Simulation summary

formula & symmetry & theory & remark & result \\
\hline
CaRuGe$_3$ & I4mm, No. 107 & r²SCAN & - & interband ε2 (0.5 eV) 70; interband ε2 (0.75 eV) 48; interband ε2 (1 eV) 26; interband ε2 (1.25 eV) 30; interband ε2 (1.5 eV) 37; interband ε2 (2 eV) 17 \\
LaAu$_4$Sn$_{12}$ & Im-3, No. 204 & r²SCAN & metallic, and in good metals electrons carry most of the heat & bulk over shear modulus 2.59; longitudinal sound speed 3.53 km/s; transverse sound speed 1.78 km/s; mean sound speed 2.00 km/s; Debye temperature 201 K; minimum lattice thermal conductivity 0.45 W/(m K) \\